Calculated properties

* OsRuAl₄(100) surface (C2/m), t_film = 4.2 Å: GGA-PBE E_surf 1.8 J/m^2